Simulation summary

WC in P-6m2, WC-type structure, in uniaxial strain normal to (11-20), lateral lattice held by r2SCAN => volume change (at 1.2% tensile strain) 1.2 %, volume change (at 3% tensile strain) 3.0 %, volume change (at 6% tensile strain) 6.0 %, volume change (at 9% tensile strain) 9.0 %, volume change (at 12% tensile strain) 12.0 %, volume change (at 15% tensile strain) 15.0 %
Sb2Te3 in R-3m, tetradymite structure, (0001) shear plane, [2-1-10] shear direction, other stress components relaxed by r²SCAN+rVV10 => volume change (at 5.7% shear strain) 0.9 %, volume change (at 6.1% shear strain) 1.1 %, volume change (at 7% shear strain) 1.5 %
AlN in P6_3mc, ordered substitutional alloy with Si occupying 1/8 of the N sites, wurtzite, charge-neutral Al8N7Si supercell, space group P3m1, uniaxial tension along [0001], other stress components relaxed by r2SCAN => volume change (at 10.6% tensile strain) 7.1 %, volume change (at 11.2% tensile strain) 7.6 %
NiAl in Pm-3m, in shear on (110) along [1-10], other stresses relaxed by r2SCAN => volume change (at 42% shear strain) 2.5 %, volume change (at 45.5% shear strain) 3.1 %
Ge in Fd-3m, ordered substitutional alloy with Sn occupying 1/16 of the Ge sites, cell formula Ge15Sn, SG R3m, charge 0, tensile axis [111], other σij = 0 by r2SCAN => volume change (at 1% tensile strain) 0.8 %, volume change (at 2.5% tensile strain) 1.8 %, volume change (at 5% tensile strain) 3.8 %, volume change (at 7.5% tensile strain) 5.7 %, volume change (at 10% tensile strain) 7.9 %, volume change (at 12.5% tensile strain) 9.9 %
SiC in P6_3mc, wurtzite-type, stretched along [2-1-10] with transverse and shear stresses relaxed to zero by r2SCAN => volume change (at 15% tensile strain) 10.4 %, volume change (at 17.5% tensile strain) 12.0 %, volume change (at 20% tensile strain) 13.5 %, volume change (at 22.5% tensile strain) 14.9 %, volume change (at 25% tensile strain) 16.2 %, volume change (at 27.5% tensile strain) 17.2 %
InP in F-43m, ordered alloy with As on 1 of 8 P sites, neutral In8P7As cell of symmetry F-43m, in shear on (111) along [11-2], other stresses relaxed by r2SCAN => volume change (at 21% shear strain) -1.5 %, volume change (at 24.5% shear strain) -2.0 %, volume change (at 28% shear strain) -2.7 %, volume change (at 31.5% shear strain) -3.4 %, volume change (at 35% shear strain) -4.2 %, volume change (at 38.5% shear strain) -5.2 %
ZrN in Fm-3m, in biaxial tension in (111), equal strains in the plane, free along its normal by r2SCAN (remark: past the first instability in r2SCAN) => volume change (at 12% biaxial strain) 15.2 %, volume change (at 14% biaxial strain) 17.6 %, volume change (at 16% biaxial strain) 19.2 %, volume change (at 17.2% biaxial strain) 19.6 %, volume change (at 18% biaxial strain) 19.7 %, volume change (at 19% biaxial strain) 18.4 %
Co in P63/mmc, in shear on (11-22) along [-1-123], other stresses relaxed by PBEsol => volume change (at 1.4% shear strain) 0.0 %, volume change (at 3.5% shear strain) 0.1 %, volume change (at 7% shear strain) 0.3 %, volume change (at 10.5% shear strain) 0.7 %, volume change (at 12.2% shear strain) 0.9 %, volume change (at 14% shear strain) 1.2 %
Ni3Si in Pm-3m, L12 structure, in tension along [111], other stresses relaxed by r2SCAN (remark: past the first instability in r2SCAN) => volume change (at 10% tensile strain) 6.1 %, volume change (at 12.5% tensile strain) 7.8 %, volume change (at 15% tensile strain) 9.6 %, volume change (at 17.5% tensile strain) 11.3 %, volume change (at 20% tensile strain) 13.2 %, volume change (at 22.5% tensile strain) 15.0 %
NiSi2 in Fm-3m, CaF2 prototype, tensile axis ∥ [110], all other σij = 0 by r2SCAN => volume change (at 1% tensile strain) 0.3 %, volume change (at 2.5% tensile strain) 0.8 %, volume change (at 5% tensile strain) 1.5 %, volume change (at 7.5% tensile strain) 2.3 %, volume change (at 10% tensile strain) 3.6 %, volume change (at 12.5% tensile strain) 5.0 %
CuI in F-43m, in tension along [100], other stresses relaxed by r2SCAN (remark: past the first instability in r2SCAN) => volume change (at 60% tensile strain) 28.8 %, volume change (at 62.5% tensile strain) 30.7 %, volume change (at 65% tensile strain) 32.8 %, volume change (at 67.5% tensile strain) 34.4 %, volume change (at 70% tensile strain) 35.8 %
Nb in Im-3m, under uniaxial tension along [100], all other stress components relaxed by r2SCAN (remark: past the first instability in r2SCAN) => volume change (at 5% tensile strain) 1.7 %
Ru in P6_3/mmc, pure shear stress on the (10-11) plane in the [-12-10] direction by r2SCAN => volume change (at 1.4% shear strain) 0.0 %, volume change (at 3.5% shear strain) 0.1 %, volume change (at 7% shear strain) 0.3 %, volume change (at 10.5% shear strain) 0.7 %
TaC in Fm-3m, in tension along [111], other stresses relaxed by r2SCAN (remark: past the first instability in r2SCAN) => volume change (at 27.5% tensile strain) 15.3 %, volume change (at 30% tensile strain) 16.2 %, volume change (at 32.5% tensile strain) 16.9 %, volume change (at 35% tensile strain) 17.3 %, volume change (at 37.5% tensile strain) 18.1 %, volume change (at 40% tensile strain) 18.7 %
CdSe in P63mc, wurtzite structure, in tension along [10-10], other stresses relaxed by r2SCAN => volume change (at 1% tensile strain) 0.3 %, volume change (at 2.5% tensile strain) 0.7 %, volume change (at 5% tensile strain) 1.3 %, volume change (at 7.5% tensile strain) 1.8 %, volume change (at 10% tensile strain) 2.4 %, volume change (at 12.5% tensile strain) 3.0 %
P in Cmce, black-phosphorus-type structure, axes a < c < b, in tension along [100], other stresses relaxed by r²SCAN+rVV10 => volume change (at 15% tensile strain) -3.5 %, volume change (at 17.5% tensile strain) -3.1 %, volume change (at 20% tensile strain) -2.6 %
Pd2Al3 in P-3m1, D5₁₃, shear plane (11-20), shear direction [0001], other five stress components held at zero by r2SCAN (remark: the indices depend on the axes' setting, which may be turned 180° about c from the usual one) => volume change (at 18.4% shear strain) 0.9 %, volume change (at 19.2% shear strain) 0.7 %, volume change (at 21% shear strain) -1.5 %
W in Im-3m, ordered substitutional alloy with Y occupying 1/16 of the W sites, W15Y (Pm-3m), neutral cell, [100] uniaxial tension with lateral and shear stresses relaxed by r2SCAN => volume change (at 15% tensile strain) 5.4 %, volume change (at 17.5% tensile strain) 5.9 %
Al3Sc in Pm-3m, L12 phase, uniaxially compressed along [110] with the remaining stresses relaxed to zero by r2SCAN => volume change (at 12% compressive strain) -8.4 %, volume change (at 14% compressive strain) -9.6 %, volume change (at 16% compressive strain) -11.4 %
MgAl2O4 in Fd-3m, spinel lattice, stretched along [110], with transverse and shear stresses relaxed by r2SCAN (remark: past the first instability in r2SCAN) => volume change (at 32.5% tensile strain) 8.7 %, volume change (at 35% tensile strain) 10.1 %, volume change (at 37.5% tensile strain) 11.4 %, volume change (at 40% tensile strain) 12.9 %
W5Si3 in I4/mcm, W5Si3-type structure, in tension along [001], other stresses relaxed by r2SCAN (remark: past the first instability in r2SCAN) => volume change (at 37.5% tensile strain) 21.3 %, volume change (at 40% tensile strain) 22.8 %, volume change (at 42.5% tensile strain) 24.3 %, volume change (at 45% tensile strain) 25.7 %
MoSi2 in P6_222, C40, tension ∥ [0001], all other σij = 0 by r2SCAN (remark: treated as a metal, though r2SCAN gives it a small gap) => volume change (at 1% tensile strain) 0.5 %, volume change (at 2.5% tensile strain) 1.3 %, volume change (at 5% tensile strain) 2.7 %, volume change (at 7.5% tensile strain) 4.1 %, volume change (at 10% tensile strain) 5.6 %, volume change (at 12.5% tensile strain) 7.2 %
RuSi in Pm-3m, pure shear stress on the (123) plane in the [-1-11] direction by r2SCAN => volume change (at 1.4% shear strain) 0.0 %, volume change (at 3.5% shear strain) 0.1 %, volume change (at 7% shear strain) 0.4 %, volume change (at 10.5% shear strain) 0.9 %, volume change (at 14% shear strain) 1.4 %
Si2N2O in Cmc2_1, sinoite, cell setting a > b > c, stretched along [010] with the remaining stresses relaxed by r2SCAN => volume change (at 30% tensile strain) 11.5 %, volume change (at 31.2% tensile strain) 11.8 %, volume change (at 31.9% tensile strain) 12.4 %, volume change (at 32.5% tensile strain) 12.2 %
CuZn in Pm-3m, pure shear stress on the (110) plane in the [1-11] direction by r2SCAN => volume change (at 1.4% shear strain) 0.0 %, volume change (at 3.5% shear strain) 0.0 %, volume change (at 4.4% shear strain) 0.0 %, volume change (at 5.2% shear strain) 0.0 %, volume change (at 5.7% shear strain) 0.0 %, volume change (at 6.1% shear strain) 0.0 %
BAs in F-43m, in shear on (111) along [1-10], other stresses relaxed by r2SCAN => volume change (at 1.4% shear strain) 0.0 %, volume change (at 3.5% shear strain) 0.0 %, volume change (at 7% shear strain) 0.1 %, volume change (at 10.5% shear strain) 0.1 %, volume change (at 14% shear strain) 0.2 %, volume change (at 17.5% shear strain) 0.1 %
GaSb in F-43m, under uniaxial tension along [100], all other stress components relaxed by r2SCAN => volume change (at 1% tensile strain) 0.4 %, volume change (at 2.5% tensile strain) 1.0 %, volume change (at 5% tensile strain) 2.2 %, volume change (at 7.5% tensile strain) 3.5 %, volume change (at 10% tensile strain) 4.8 %, volume change (at 12.5% tensile strain) 6.3 %
GaN in P6_3mc, ordered substitutional alloy with Sc occupying 1/4 of the Ga sites, wurtzite phase, neutral P3m1 Ga3ScN4 cell with complete (0001) layers of Sc, sheared on the (10-10) plane in the [-12-10] direction, remaining stresses relaxed to zero by r2SCAN (remark: a metastable form, as the cell has a lower one with no load) => volume change (at 1.4% shear strain) 0.0 %, volume change (at 3.5% shear strain) 0.0 %, volume change (at 7% shear strain) -0.1 %, volume change (at 10.5% shear strain) -0.3 %, volume change (at 14% shear strain) -0.6 %, volume change (at 17.5% shear strain) -1.0 %
SnO2 in P4_2/mnm, rutile-type, tension parallel to [110] (other stress components fully relaxed) by r2SCAN (remark: past the first instability in r2SCAN) => volume change (at 10% tensile strain) 8.3 %, volume change (at 12.5% tensile strain) 10.8 %, volume change (at 15% tensile strain) 13.3 %, volume change (at 17.5% tensile strain) 16.0 %, volume change (at 20% tensile strain) 18.6 %
NbN in Fm-3m, (110)[1-10] shear superimposed on a constant hydrostatic tensile stress of 2 GPa, other stress components relaxed, stress and strain relative to the hydrostatic state by r2SCAN (remark: in r2SCAN the structure is unstable, or nearly so, even before it's strained) => volume change (at 21% shear strain) 6.2 %
NbSi2 in P6_222, C40, [01-10](0001) shear, all other σij = 0 by r2SCAN => volume change (at 19.7% shear strain) 0.9 %, volume change (at 20.4% shear strain) 1.0 %, volume change (at 21% shear strain) 1.1 %, volume change (at 21.4% shear strain) 1.2 %, volume change (at 21.9% shear strain) 1.2 %, volume change (at 22.8% shear strain) 1.5 %